Task: estimate the r²SCAN molecular dynamics result for the recoil ejection of SiF from the surface of Si(100)-(2×1) surface with all dimers doubly occupied by F (one per dimer atom) (kick 25° from the outward normal at a random open azimuth to the group SiF as a whole, which has 3 Si-Si bonds to the surface and whose Si lies 1.51 Å below the highest atom, 1.18 nm² cell at 0 K, one trajectory after a recoil of 8.762 eV).
Answer: maximum magnitude of the restoring force acting on the outgoing SiF 4.23 eV/Å, SiF displacement along the outward normal at peak force 1.00 Å, ejection angle from the surface normal as the SiF clears the surface 53 °, lateral kinetic energy of SiF as it clears the surface 0.66 eV, kinetic part of the SiF rovibrational energy at escape 0.28 eV and kinetic energy E_k of the slab as the SiF comes free of the surface 1.02 eV

Task: estimate the r²SCAN+rVV10 with PBEsol's Born charges and ε∞ result for rutile TiO2 with 1 Dy for Ti and 1 F for O in 8 formula units (lowest arrangement found, stress-free, space group Cm, the ideal rutile cell's axes a ≤ b, single domain at 0 K and fixed strain) (remark: this method missed its lab check; undoped rutile TiO2 comes out much too soft).
Answer: average total (electronic + ionic) dielectric constant 66.9, ε_s along a 69.1, zero-frequency dielectric constant for E ∥ b 69.1 and total (ionic + electronic) dielectric constant in the c direction 62.6